Computed values

(001) Ca4Sn2N surface in I4_1/amd, 7.2-Å-thick slab
functional: HSEsol
remark: doubtful: it includes the strain energy of another functional's geometry
surface energy: 0.69 J/m2